1. Cu3GaAl10O18 (No. 12): r2SCAN, averaged at 300 K, over all directions mean hole mass 3.38 mₑ
2. Cs8Zn11GeS16 (No. 1): r2SCAN, without spin-orbit coupling, averaged at 300 K, over all directions mean hole mass 11.04 mₑ
3. Na2Bi2HfTi2O10 (No. 14): r2SCAN+rVV10, without spin-orbit coupling, averaged at 300 K, over all directions mean hole mass 6.36 mₑ
4. CuMgBeAlS4 (No. 7): r2SCAN, averaged at 300 K, over all directions mean hole mass 4.71 mₑ